[transition-state theory on optB88-vdW//r2SCAN+rVV10] a-Si3N4 with 4.3 NH2/nm² and 4.3 NH/nm², (benzene)(1,3-cyclohexadiene)ruthenium adsorbed on a full inhibitor layer of acetylacetone (enol) (bound by Hacac + NH2* → C5H7O2* + NH3; 3.4 per nm²), A = 1.16 nm², P = 10 Pa (remark: not checked against measurements; one patch of a glass that a learned potential made; the slab has a lower form; with estimated vibrations): lg θeq for molecular adsorption at 250 °C, with no reactions considered = -7.5
[scalar-relativistic r2SCAN] pair of neutral Rb and Re atoms in vacuum, lowest-energy state found, separate α and β spatial orbitals: number of excess majority-spin electrons at a distance of 2.8 Å = 4, number of excess majority-spin electrons at a distance of 3 Å = 4
[BEEF-vdW on rev-vdW-DF2 geometries] pristine Mo(110), ordered monolayer of the phosphonic acid C12H11O3P (R-PO(OH)2 → RPO3H* + ½ H2, R = biphenyl-4-yl), molecular coverage 4.09 nm⁻², 2 per periodic cell (remark: this kind of calculation missed its lab check; such changes were mostly too negative): work function change upon coating = -2.28 eV
[r2SCAN] cubic rhodium metal (space group Fm-3m), hop of a single Ti impurity into an adjacent Rh vacancy, d = 2.69 Å, Δ(x, y, z) = (0, 0.5, 0.5) in fractional coordinates (remark: not checked against measurements): migration energy Em = 1.13 eV